Tl₃CeBr₆ [P2₁/c] by r²SCAN+U => electron DOS mass mde 24 m₀, Nc at 300 K 2.9e+21 cm^-3, energy difference from the first conduction band to the next with the same spin 0.00 eV, separation between the spin-up and spin-down conduction band minima 0.81 eV, density-of-states mass md* for holes 21 m₀, VB effective density of states at 300 K 2.5e+21 cm^-3
Rb2TeBr4F2 [C2/m] by r²SCAN+rVV10 => electron DOS mass mde 3.3 m₀, Nc at 300 K 1.5e+20 cm^-3, E_CB2 − E_CB1 0.51 eV, effective mass (holes) 1.7 m₀, density-of-states mass md* for holes 6.8 m₀, VB effective density of states at 300 K 4.5e+20 cm^-3
K₂CuMgCl₅ [Cmc2₁] by r²SCAN+rVV10 => electron DOS mass mde 0.42 m₀, Nc at 300 K 6.9e+18 cm^-3, E_CB2 − E_CB1 0.88 eV, effective mass (holes) 4.3 m₀, density-of-states mass md* for holes 6.3 m₀, VB effective density of states at 300 K 4e+20 cm^-3
CoAs₂O₆ [P3̄1m] by r²SCAN+U => electron DOS mass mde 0.36 m₀, Nc at 300 K 5.4e+18 cm^-3, energy difference from the first conduction band to the next with the same spin 0.72 eV, effective mass (holes) 8.4 m₀, density-of-states mass md* for holes 15 m₀, VB effective density of states at 300 K 1.4e+21 cm^-3
Na2Ni(C5O5)2·6H2O [P-1] by r²SCAN+U+rVV10 => electron DOS mass mde 17 m₀, Nc at 300 K 1.8e+21 cm^-3, energy difference from the first conduction band to the next with the same spin 0.00 eV, separation between the spin-up and spin-down conduction band minima 0.01 eV, effective mass (holes) 2.8 m₀, density-of-states mass md* for holes 2.3 m₀
Li4CrSbPo2O12 [P1] by r2SCAN meta-GGA => electron DOS mass mde 7.1 m₀, Nc at 300 K 4.8e+20 cm^-3, energy difference from the first conduction band to the next with the same spin 0.86 eV, effective mass (holes) 6.4 m₀, density-of-states mass md* for holes 6.7 m₀, VB effective density of states at 300 K 4.4e+20 cm^-3
ZrVO₄ [I4₁/a] by r²SCAN+U => electron DOS mass mde 2.5 m₀, Nc at 300 K 9.7e+19 cm^-3, energy difference from the first conduction band to the next with the same spin 0.00 eV, separation between the spin-up and spin-down conduction band minima 0.82 eV, effective mass (holes) 2.4 m₀, density-of-states mass md* for holes 1.9 m₀
Li3Y3TiS8 [R-3m] by r2SCAN meta-GGA => electron DOS mass mde 2.1 m₀, Nc at 300 K 7.5e+19 cm^-3, E_CB2 − E_CB1 0.03 eV, effective mass (holes) 1.1 m₀, density-of-states mass md* for holes 3.3 m₀, VB effective density of states at 300 K 1.5e+20 cm^-3